Compound & Space group & System & Functional & Remark & Result \\
\hline
tetragonal Be1 Cu2 Si1 Te4 & I$\bar{4}$2m & conduction-band electrons & HSE06 + spin-orbit coupling & - & thermoelectric power at 600 K and a carrier density of 1e+18 cm⁻³ -487 μV K⁻¹; thermoelectric power at 600 K and a carrier density of 1e+19 cm⁻³ -295 μV K⁻¹; thermoelectric power at 600 K and a carrier density of 1e+20 cm⁻³ -134 μV K⁻¹; thermoelectric power at 600 K and a carrier density of 1e+21 cm⁻³ -84 μV K⁻¹ \\
CaAu2SnS4 & I222 & electrons & HSE06 + spin-orbit coupling & - & thermoelectric power at 600 K and a carrier density of 1e+18 cm⁻³ -484 μV K⁻¹; thermoelectric power at 600 K and a carrier density of 1e+19 cm⁻³ -289 μV K⁻¹; thermoelectric power at 600 K and a carrier density of 1e+20 cm⁻³ -116 μV K⁻¹; thermoelectric power at 600 K and a carrier density of 1e+21 cm⁻³ -33 μV K⁻¹ \\
tetragonal K1 Na1 Nd1 O5 Ta1 & P4/nmm & conduction-band electrons & HSE06 hybrid DFT & - & thermoelectric power at 600 K and a carrier density of 1e+18 cm⁻³ -576 μV K⁻¹; thermoelectric power at 600 K and a carrier density of 1e+19 cm⁻³ -378 μV K⁻¹; thermoelectric power at 600 K and a carrier density of 1e+20 cm⁻³ -190 μV K⁻¹; thermoelectric power at 600 K and a carrier density of 1e+21 cm⁻³ -50 μV K⁻¹ \\
SrNbVO6 & P3 & holes & r2SCAN + spin-orbit coupling & - & thermoelectric power at 600 K and a carrier density of 1e+18 cm⁻³ 872 μV K⁻¹; thermoelectric power at 600 K and a carrier density of 1e+19 cm⁻³ 674 μV K⁻¹; thermoelectric power at 600 K and a carrier density of 1e+20 cm⁻³ 475 μV K⁻¹; thermoelectric power at 600 K and a carrier density of 1e+21 cm⁻³ 278 μV K⁻¹ \\
orthorhombic As1 S3 Sb1 & Pnma & conduction-band electrons & HSE06 + spin-orbit coupling & - & thermoelectric power at 600 K and a carrier density of 1e+18 cm⁻³ -611 μV K⁻¹; thermoelectric power at 600 K and a carrier density of 1e+19 cm⁻³ -415 μV K⁻¹; thermoelectric power at 600 K and a carrier density of 1e+20 cm⁻³ -234 μV K⁻¹; thermoelectric power at 600 K and a carrier density of 1e+21 cm⁻³ -94 μV K⁻¹ \\
tetragonal Ba2 Hf1 Se4 & I4/mmm & conduction-band electrons & HSE06 + spin-orbit coupling & - & thermoelectric power at 600 K and a carrier density of 1e+18 cm⁻³ -489 μV K⁻¹; thermoelectric power at 600 K and a carrier density of 1e+19 cm⁻³ -291 μV K⁻¹; thermoelectric power at 600 K and a carrier density of 1e+20 cm⁻³ -101 μV K⁻¹ \\
α-quartz-type boron arsenate & - & p-type carriers & r2SCAN + spin-orbit coupling & The holes are so heavy that they may hop rather than move in bands, which the calculation assumes & thermoelectric power at 600 K and a carrier density of 1e+18 cm⁻³ 861 μV K⁻¹; thermoelectric power at 600 K and a carrier density of 1e+19 cm⁻³ 662 μV K⁻¹; thermoelectric power at 600 K and a carrier density of 1e+20 cm⁻³ 464 μV K⁻¹; thermoelectric power at 600 K and a carrier density of 1e+21 cm⁻³ 265 μV K⁻¹ \\
BeAl2SiN4 & I-42m & electrons & r2SCAN + spin-orbit coupling & - & thermoelectric power at 600 K and a carrier density of 1e+18 cm⁻³ -481 μV K⁻¹; thermoelectric power at 600 K and a carrier density of 1e+19 cm⁻³ -289 μV K⁻¹; thermoelectric power at 600 K and a carrier density of 1e+20 cm⁻³ -142 μV K⁻¹ \\
antifluorite K2PtCl6 & Fm-3m & holes & r2SCAN + spin-orbit coupling & - & thermoelectric power at 600 K and a carrier density of 1e+18 cm⁻³ 774 μV K⁻¹; thermoelectric power at 600 K and a carrier density of 1e+19 cm⁻³ 576 μV K⁻¹; thermoelectric power at 600 K and a carrier density of 1e+20 cm⁻³ 377 μV K⁻¹; thermoelectric power at 600 K and a carrier density of 1e+21 cm⁻³ 176 μV K⁻¹ \\
tetragonal Ca1 S5 Sr4 & I4/mmm & p-type carriers & r2SCAN + spin-orbit coupling & - & thermoelectric power at 600 K and a carrier density of 1e+18 cm⁻³ 655 μV K⁻¹; thermoelectric power at 600 K and a carrier density of 1e+19 cm⁻³ 457 μV K⁻¹; thermoelectric power at 600 K and a carrier density of 1e+20 cm⁻³ 266 μV K⁻¹; thermoelectric power at 600 K and a carrier density of 1e+21 cm⁻³ 113 μV K⁻¹ \\
monoclinic TaSe$_3$ (tantalum triselenide) & P2$_1$/m & conduction-band electrons & r2SCAN + spin-orbit coupling & The undoped crystal's own electrons and holes change the coefficient by 10 μV/K or more up to 10²⁰ per cm³ at 300 K, up to 10²⁰ at 600 K and up to 10²¹ at 900 K, and the second set's often at heavier doping and lower temperature too. Those values, of which some even have their sign reversed, hang on the overlap, and on giving electrons and holes the same relaxation time. r2SCAN can close a real gap. HSE06 gives these bands no gap & thermoelectric power at 600 K and a carrier density of 1e+18 cm⁻³ 24 μV K⁻¹; thermoelectric power at 600 K and a carrier density of 1e+19 cm⁻³ 23 μV K⁻¹; thermoelectric power at 600 K and a carrier density of 1e+20 cm⁻³ 13 μV K⁻¹; thermoelectric power at 600 K and a carrier density of 1e+21 cm⁻³ -23 μV K⁻¹ \\
tetragonal Ga$_2$S$_3$ (digallium trisulfide) & I4$_1$md & conduction-band electrons & r2SCAN + spin-orbit coupling & - & thermoelectric power at 600 K and a carrier density of 1e+18 cm⁻³ -642 μV K⁻¹; thermoelectric power at 600 K and a carrier density of 1e+19 cm⁻³ -445 μV K⁻¹; thermoelectric power at 600 K and a carrier density of 1e+20 cm⁻³ -252 μV K⁻¹; thermoelectric power at 600 K and a carrier density of 1e+21 cm⁻³ -97 μV K⁻¹ \\
rhombohedral Ho1 Rb1 S2 & R$\bar{3}$m & p-type carriers & r2SCAN + spin-orbit coupling & - & thermoelectric power at 600 K and a carrier density of 1e+18 cm⁻³ 634 μV K⁻¹; thermoelectric power at 600 K and a carrier density of 1e+19 cm⁻³ 438 μV K⁻¹; thermoelectric power at 600 K and a carrier density of 1e+20 cm⁻³ 251 μV K⁻¹; thermoelectric power at 600 K and a carrier density of 1e+21 cm⁻³ 104 μV K⁻¹ \\
monoclinic O6 Sb2 U1 & C2/m & p-type carriers & HSE06 + spin-orbit coupling & - & thermoelectric power at 600 K and a carrier density of 1e+18 cm⁻³ 576 μV K⁻¹; thermoelectric power at 600 K and a carrier density of 1e+19 cm⁻³ 379 μV K⁻¹; thermoelectric power at 600 K and a carrier density of 1e+20 cm⁻³ 192 μV K⁻¹; thermoelectric power at 600 K and a carrier density of 1e+21 cm⁻³ 60 μV K⁻¹ \\
stannite CuZn2GaSe4 & I-42m & electrons & r2SCAN + spin-orbit coupling & - & thermoelectric power at 600 K and a carrier density of 1e+18 cm⁻³ -306 μV K⁻¹; thermoelectric power at 600 K and a carrier density of 1e+19 cm⁻³ -134 μV K⁻¹; thermoelectric power at 600 K and a carrier density of 1e+20 cm⁻³ -44 μV K⁻¹ \\
monoclinic Hf3 N2 O3 & Cm & p-type carriers & r2SCAN + spin-orbit coupling & - & thermoelectric power at 600 K and a carrier density of 1e+18 cm⁻³ 754 μV K⁻¹; thermoelectric power at 600 K and a carrier density of 1e+19 cm⁻³ 556 μV K⁻¹; thermoelectric power at 600 K and a carrier density of 1e+20 cm⁻³ 359 μV K⁻¹; thermoelectric power at 600 K and a carrier density of 1e+21 cm⁻³ 170 μV K⁻¹ \\
tetragonal Al1 B1 S4 Zn1 & I$\bar{4}$ & conduction-band electrons & HSE06 + spin-orbit coupling & - & thermoelectric power at 600 K and a carrier density of 1e+18 cm⁻³ -532 μV K⁻¹; thermoelectric power at 600 K and a carrier density of 1e+19 cm⁻³ -339 μV K⁻¹; thermoelectric power at 600 K and a carrier density of 1e+20 cm⁻³ -183 μV K⁻¹; thermoelectric power at 600 K and a carrier density of 1e+21 cm⁻³ -83 μV K⁻¹ \\
ZnSO4·H2O & C2/c & electrons & r2SCAN + spin-orbit coupling & - & thermoelectric power at 600 K and a carrier density of 1e+18 cm⁻³ -495 μV K⁻¹; thermoelectric power at 600 K and a carrier density of 1e+19 cm⁻³ -299 μV K⁻¹; thermoelectric power at 600 K and a carrier density of 1e+20 cm⁻³ -125 μV K⁻¹ \\
orthorhombic Al1 As2 Na3 & Ibam & conduction-band electrons & HSE06 + spin-orbit coupling & - & thermoelectric power at 600 K and a carrier density of 1e+18 cm⁻³ -373 μV K⁻¹; thermoelectric power at 600 K and a carrier density of 1e+19 cm⁻³ -196 μV K⁻¹; thermoelectric power at 600 K and a carrier density of 1e+20 cm⁻³ -117 μV K⁻¹ \\
rhombohedral NaAsF6 & R-3 & electrons & HSE06 + spin-orbit coupling & - & thermoelectric power at 600 K and a carrier density of 1e+18 cm⁻³ -567 μV K⁻¹; thermoelectric power at 600 K and a carrier density of 1e+19 cm⁻³ -370 μV K⁻¹; thermoelectric power at 600 K and a carrier density of 1e+20 cm⁻³ -183 μV K⁻¹; thermoelectric power at 600 K and a carrier density of 1e+21 cm⁻³ -54 μV K⁻¹ \\
monoclinic Na5 O6 Re1 & C2/m & conduction-band electrons & HSE06 + spin-orbit coupling & - & thermoelectric power at 600 K and a carrier density of 1e+18 cm⁻³ -750 μV K⁻¹; thermoelectric power at 600 K and a carrier density of 1e+19 cm⁻³ -552 μV K⁻¹; thermoelectric power at 600 K and a carrier density of 1e+20 cm⁻³ -355 μV K⁻¹; thermoelectric power at 600 K and a carrier density of 1e+21 cm⁻³ -164 μV K⁻¹ \\
high-temperature monoclinic bismuth orthophosphate & - & conduction-band electrons & HSE06 + spin-orbit coupling & - & thermoelectric power at 600 K and a carrier density of 1e+18 cm⁻³ -755 μV K⁻¹; thermoelectric power at 600 K and a carrier density of 1e+19 cm⁻³ -557 μV K⁻¹; thermoelectric power at 600 K and a carrier density of 1e+20 cm⁻³ -360 μV K⁻¹; thermoelectric power at 600 K and a carrier density of 1e+21 cm⁻³ -172 μV K⁻¹ \\
Cd(OH)Cl & P63mc & holes & HSE06 + spin-orbit coupling & - & thermoelectric power at 600 K and a carrier density of 1e+18 cm⁻³ 840 μV K⁻¹; thermoelectric power at 600 K and a carrier density of 1e+19 cm⁻³ 642 μV K⁻¹; thermoelectric power at 600 K and a carrier density of 1e+20 cm⁻³ 443 μV K⁻¹; thermoelectric power at 600 K and a carrier density of 1e+21 cm⁻³ 245 μV K⁻¹ \\
orthorhombic Bi2 Mg1 Sr2 & Cmc2$_1$ & conduction-band electrons & r2SCAN + spin-orbit coupling & The undoped crystal's own electrons and holes change the coefficient by 10 μV/K or more up to 10¹⁸ per cm³ at 600 K and up to 10¹⁹ at 900 K, and the second set's often at heavier doping and lower temperature too. Those values hang on the gap, and on giving electrons and holes the same relaxation time. r2SCAN usually makes a gap too narrow. HSE06 gives these bands a gap of 0.47 eV & thermoelectric power at 600 K and a carrier density of 1e+18 cm⁻³ -466 μV K⁻¹; thermoelectric power at 600 K and a carrier density of 1e+19 cm⁻³ -285 μV K⁻¹; thermoelectric power at 600 K and a carrier density of 1e+20 cm⁻³ -114 μV K⁻¹; thermoelectric power at 600 K and a carrier density of 1e+21 cm⁻³ -51 μV K⁻¹ \\